Calculations on RaAg2Au3 (Cmmm, No. 65) (spin-restricted) with DFT-r2SCAN yield a formation energy of -0.37 eV per atom.
Calculations on CoPt4Zn5 (P4/m, No. 83) with DFT-r2SCAN yield a formation energy of -0.48 eV per atom.
Calculations on SrLa2ZnO5 (P4/mbm) with DFT-r2SCAN yield a formation energy of -2.94 eV per atom.
With DFT-r2SCAN, we obtain for VWSi2 (Pm) a formation energy of -0.37 eV per atom.
Calculations on FeInHf2O6 (P21/c, No. 14) with r2SCAN+U yield a formation energy of -2.85 eV per atom.
With r2SCAN+rVV10, we obtain for Cu2Ga2TaSe5 (R-3m, No. 166) a formation energy of -0.40 eV per atom.
Calculations on ZnNi2GeO5 (Cmcm, No. 63) with r2SCAN+U yield a formation energy of -1.59 eV per atom.
With DFT-r2SCAN, we obtain for MgPd6Ga8 (R-3, No. 148) a formation energy of -0.57 eV per atom.